Computed values

Ba on Si's site in ZrSiO4 (I41/amd) was studied in r2SCAN with HSE06 band edges (remark: a further charge may be stable), where its most positive thermodynamically stable charge state equals 3 e and its minimum stable charge state equals -2 e.
Within DD-RSH-CAM, a Ba-for-Ga substitution in GaSb (remark: this method missed its lab check) is found to have a most positive thermodynamically stable charge state of 1 e and a minimum stable charge state of -1 e.
Ru on Mg's site in Mg3CdTe4 (P-43m) (an ordered alloy) was studied in DD-RSH-CAM (remark: a charge may not be stable), where its most positive thermodynamically stable charge state equals 2 e.
Li on Al's site in MgAl2O4 spinel (Fd-3m) was studied in r2SCAN with HSE06 band edges (remark: a further charge may be stable), where its most positive thermodynamically stable charge state equals 0.00 e and its minimum stable charge state equals -2 e.
A Re-for-Nb substitution in trigonal LiNbO$_3$ was studied in HSE06 (remark: a further charge may be stable), where its most positive thermodynamically stable charge state equals 2 e.
Ca on Ga's site in Ga7AlAs8 (F-43m) (an ordered alloy, on the 24g site with 4 As neighbours at a mean 2.46 Å) was studied in DD-RSH-CAM (remark: this method missed its lab check), where its most positive thermodynamically stable charge state equals 0.00 e and its minimum stable charge state equals -1 e.
Within HSE06, an Er-for-Sb substitution in stibnite Sb$_2$S$_3$ (Pnma, No. 62) (4c site, 5-fold coordinated by sulfur, average site–S distance 2.70 Å) (remark: a lower state may be missing; a further charge may be stable) is found to have a most positive thermodynamically stable charge state of 2 e and a minimum stable charge state of -2 e.
An Ag-for-Ga substitution in ordered Ga$_{0.75}$Al$_{0.25}$P (P$\bar{4}$3m, No. 215) (alloy with an ordered atomic arrangement) was studied in HSE06 (remark: a charge may not be stable), where its most positive thermodynamically stable charge state equals 1 e.
Within DD-RSH-CAM, a Zn interstitial defect in ordered Ga$_{0.5}$Al$_{0.5}$Sb (P$\bar{4}$m2, No. 115) (alloy with an ordered atomic arrangement) (remark: a further charge may be stable; a lower state may be missing; this method missed its lab check) is found to have a most positive thermodynamically stable charge state of 1 e and a minimum stable charge state of 0.00 e.
Within r2SCAN with HSE06 band edges, a Cu interstitial defect in ordered In$_{0.5}$Al$_{0.5}$P (P$\bar{4}$m2, No. 115) (remark: a lower state may be missing) is found to have a most positive thermodynamically stable charge state of 1 e and a minimum stable charge state of 0.00 e.
Within r2SCAN+rVV10 with HSE06 band edges, interstitial Au in 2H-MoSe2 (P63/mmc) (remark: a lower state may be missing; a further charge may be stable) is found to have a most positive thermodynamically stable charge state of 1 e and a minimum stable charge state of 0.00 e.
Interstitial W in GaAl3P4 (P-43m) (an ordered alloy) was studied in HSE06 (remark: a lower state may be missing; a further charge may be stable; a charge may not be stable; this method missed its lab check), where its most positive thermodynamically stable charge state equals 3 e.
An Ag-for-Zr substitution in ordered Hf$_{0.5}$Zr$_{0.5}$O$_2$ (P$\bar{1}$, No. 2) (alloy with an ordered atomic arrangement) was studied in DD-RSH-CAM, where its most positive thermodynamically stable charge state equals 1 e and its minimum stable charge state equals -3 e.
Within HSE06, a Li-for-Pb substitution in galena (PbS) (Fm$\bar{3}$m, No. 225) (remark: this method missed its lab check) is found to have a most positive thermodynamically stable charge state of 0.00 e and a minimum stable charge state of -1 e.
Within r2SCAN with HSE06 band edges, a H-for-O substitution in ordered Mg$_{0.5}$Zn$_{0.5}$O (Pmc2$_1$, No. 26) (ordered alloy, 2a site coordinated by 2 Mg and 2 Zn at an average distance of 1.98 Å) (remark: this method missed its lab check) is found to have a most positive thermodynamically stable charge state of 1 e and a minimum stable charge state of 0.00 e.
Within HSE06, Br on N's site in BN (F-43m) is found to have a most positive thermodynamically stable charge state of 2 e.
Within HSE06, a Co-for-In substitution in ZnInGaO$_4$ (R3m, No. 160) (remark: this method missed its lab check) is found to have a most positive thermodynamically stable charge state of 1 e and a minimum stable charge state of -1 e.
Re on Ga's site in luzonite Ga3AlAs4 (P-43m) (an ordered alloy) was studied in r2SCAN with HSE06 band edges (remark: a charge may not be stable), where its most positive thermodynamically stable charge state equals 2 e and its minimum stable charge state equals -1 e.
A Bi-for-Be substitution in alpha-BeO was studied in r2SCAN with HSE06 band edges, where its most positive thermodynamically stable charge state equals 3 e.
A Bi-for-Se substitution in orthorhombic Sb$_2$Se$_3$ (Pnma, No. 62) (4c site, 3-fold coordinated by antimony, average site–Sb distance 2.87 Å) was studied in HSE06 (remark: a lower state may be missing; not checked against measurements), where its most positive thermodynamically stable charge state equals 1 e.
Within HSE06, a Mg-for-Si substitution in zircon-type HfSiO$_4$ (remark: a further charge may be stable) is found to have a most positive thermodynamically stable charge state of 2 e and a minimum stable charge state of -2 e.
Sn on Sb's site in Al4Sb3As (P-43m) (an ordered alloy) was studied in r2SCAN+rVV10 with HSE06 band edges (remark: a further charge may be stable; this method missed its lab check), where its most positive thermodynamically stable charge state equals 0.00 e and its minimum stable charge state equals -1 e.
A Co interstitial defect in B-Ta$_2$O$_5$ was studied in HSE06 (remark: a lower state may be missing; a charge may not be stable; the carriers may be the host's own; a further charge may be stable; this method missed its lab check), where its most positive thermodynamically stable charge state equals 5 e.
N on S's site beside N on S's site across the layer in free-standing monolayer 2H-MoS2 was studied in dielectric-dependent range-separated hybrid r2SCAN (remark: a charge is only barely stable), where its maximum stable defect charge q$_{max}$ equals 1 e.